{"compound": "Nb2MoGa2", "space_group": "P4/mbm", "method": "DFT-r2SCAN", "reflectance at a wavelength of 450 nm [%]": 53, "reflectance at a wavelength of 550 nm [%]": 52, "reflectance at a wavelength of 633 nm [%]": 53, "reflectance at a wavelength of 650 nm [%]": 52}
{"compound": "SmMo6Se8", "space_group": "R-3", "method": "DFT-r2SCAN", "reflectance at a wavelength of 450 nm [%]": 43, "reflectance at a wavelength of 550 nm [%]": 43, "reflectance at a wavelength of 633 nm [%]": 44, "reflectance at a wavelength of 650 nm [%]": 44}